Computed values

Within r2SCAN, the (001) orthorhombic WNbTa surface [Fmm2] (remark: on the Ta side of (001), next to Ta) is found to have a barrier to splitting adsorbed H2O in r2SCAN of 0.17 eV, an energy of H2O's fragments side by side in r2SCAN of -3.26 eV and a transition-state energy for splitting H2O in r2SCAN of -0.488 eV.

Within r2SCAN, the (022̄1) rhombohedral Sn₄Ti₇ surface [R3̄m] (remark: on (02−21), next to Ti) is found to have a barrier to splitting adsorbed H2O in r2SCAN of 0.47 eV.

the (001) orthorhombic In₂BiTe₃ surface [Immm] was studied in r2SCAN (remark: on (001), O next to In, H to Te), where its barrier to splitting adsorbed H2O in r2SCAN equals 1.05 eV, its barrier to splitting gaseous H2O in r2SCAN equals 0.67 eV, its energy of H2O's fragments side by side in r2SCAN equals 0.62 eV and its transition-state energy for splitting H2O in r2SCAN equals 0.669 eV.

Within r2SCAN, the (11-1) surface of Hf3TiN [C2/m] (remark: on (11−1), nearest to Hf) is found to have a barrier to splitting adsorbed H2O in r2SCAN of 0.03 eV and a transition-state energy for splitting H2O in r2SCAN of -1.071 eV.

Within r2SCAN, the (0001) rhombohedral Al₂AgY surface [R3̄m] (remark: on the YAg2 side of (0001), O next to Y, H to Ag and Y) is found to have a barrier to splitting adsorbed H2O in r2SCAN of 0.71 eV, a transition-state energy for splitting H2O in r2SCAN of -0.28 eV and an energy of H2O's fragments side by side in r2SCAN of -1.47 eV.

the (112̄0) NiAs-type platinum monobismuthide surface was studied in r2SCAN (remark: on (11−20), O next to Bi, H to Pt), where its barrier to splitting adsorbed H2O in r2SCAN equals 1.11 eV, its barrier to splitting gaseous H2O in r2SCAN equals 0.84 eV, its energy of H2O's fragments side by side in r2SCAN equals 0.23 eV and its transition-state energy for splitting H2O in r2SCAN equals 0.84 eV.

the (011̄2) rhombohedral Hf₅Sc₃N₈ surface [R3̄m] was studied in r2SCAN (remark: on the ScHf3N4 side of (01−12), O next to Hf, H to Hf and N), where its barrier to splitting adsorbed H2O in r2SCAN equals 0.20 eV and its transition-state energy for splitting H2O in r2SCAN equals -0.514 eV.

Within r2SCAN, the (130) orthorhombic RhTi₃N surface [Cmcm] (remark: on (130), O next to Ti, H to Rh and Ti) is found to have a barrier to splitting adsorbed H2O in r2SCAN of 0.14 eV, an energy of H2O's fragments side by side in r2SCAN of -3.23 eV and a transition-state energy for splitting H2O in r2SCAN of -0.805 eV.